DFT results

When an N dangling bond (backed by three Ga) with S in place of the N near the interface of SiO2 on the polar faces of GaN (SiO<sub>2</sub>/GaN interface 2, nitrogen-polar (000-1) orientation of the GaN, 1.0 Å into the GaN) is calculated with HISS (remark: one site in one model; shallow levels aren't counted; the defect moves or rebonds away from this site), the lowest-energy charge state with the Fermi level at the GaN valence band edge is 2 e and the stable charge state at the CBM of GaN is 0.00 e.

When interstitial H near the Al<sub>2</sub>O<sub>3</sub>/GaN(0001) interface (a-Al<sub>2</sub>O<sub>3</sub>/GaN(0001) (Ga face) interface 1, 3.7 Å into the a-Al<sub>2</sub>O<sub>3</sub>, 1 O bonded at q = +1, 1 Al bonded at q = -1) is calculated with r2SCAN (remark: one site in one model; shallow levels aren't counted; its depth differs with its charge), the lowest-energy charge state with the Fermi level at the GaN valence band edge is 1 e and the stable charge state at the CBM of GaN is -1 e.